the aqueous cleavage of the Si-Si bond of Si(SiH3)F2-SiH3 (a cluster model of silicon) by HF2⁻, 6 further explicit waters, etchant at 1 mol/L, associative path | ωB97M-V/SMD//B3LYP-D4 (remark: this method missed its lab check; the change with temperature is unreliable; rough, as its top isn't a saddle; B3LYP-D4 and ωB97M-V disagree, so the saddle may be misplaced) | Gibbs energy barrier at 80 °C (largest rise from the reactants or any minimum reached first) 51.4 kJ/mol | log10 of the Eyring rate per bond in s⁻¹ (80 °C, 1 mol/L of etchant) 5.3
hydroxylated α-Al<sub>2</sub>O<sub>3</sub>(0001) (15.3 bridging OH/nm²), band of the symmetric C-H stretch of CH3 bonded to Si (3 modes per cell) at the reacting site before the step O-SiMe3* + AlMe3 → O-AlMe2* + SiMe4 (earlier: SiMe3(NMe2) binds at O-H and loses NMe2 as HNMe2), lateral cell size 1.4 nm² | PBEsol (remark: not checked against measurements) | infrared intensity (per cell, field normal to the surface) 1.8 km/mol
2H-MoSe<sub>2</sub>:Sb (P63/mmc, [Sb] = 6.7×10²⁰ cm⁻³, 2.08% of Se sites), layered bulk, periodic dopants (q = 0), undoped r2SCAN+rVV10 cell, w/o SOC | r2SCAN on r2SCAN+rVV10 geometries (remark: the same calculation in HSE06 missed its lab check; the mass is rough, as the band is strongly mixed; the sampled k-points may miss some valleys) | optical effective mass of the holes 1.13 m_e | unscreened plasma energy 0.908 eV
polar orthorhombic (Pca21) Hf0.5Zr0.5O2 with Sr on 3.12% of the cation sites, compensating vacancies on 1.56% of the O sites and uncompensated vacancies on 1.56% of the O sites, stress-free, one quasi-random Zr16Hf15SrO62 cell, single domain, axis 1 the long one and 3 along the polarization as counted from fluorite | r2SCAN+rVV10 (remark: not checked against measurements) | piezoelectric constant e33 -1.09 C/m² | piezoelectric constant e31 -0.94 C/m² | piezoelectric constant e32 -1.26 C/m² | piezoelectric constant e15 0.01 C/m² | piezoelectric constant e24 0.75 C/m²